Calculated properties

| Formula | System | Theory | Remark | net growth per cycle (GPC) of Ta at 300 °C [atoms/nm²] |
|---|---|---|---|---|
| thermal ALD of Al3Ta on Al-terminated Al3Ta(110) using TaBr5 and then Al(CH3)3 | doses: 10 Pa for 2 s then 100 Pa for 10 s, with 5 s purges | a mean-field microkinetic model on optB88-vdW//rev-vdW-DF2 (worse than guessing on published processes) | this model missed its lab check; saturation is unsure, as dense layers rebuild the surface; self-limited growth, off the film's composition, with solid TaC favoured | 0.32 |